Simulation summary

## CH₃OH(ads) → CH₃O(ads) + H(ads) on Ru(101̄5) with 2.2 nm⁻² of preadsorbed trimethylenemethane, 1.35 nm² cell, tmm: trimethylenemethane
optB88-vdW//rev-vdW-DF2 results
remark: the same calculation in rev-vdW-DF2 missed its lab check on clean surfaces' barriers; the layer has a lower arrangement that the search missed; counts from the reactant's rearranged layer; the top may be too high, as its layer is in a higher form than the reactant's; the search may have missed a lower arrangement of the layer
transition-state energy relative to that on the clean surface, both referenced to the gas phase: 0.20 eV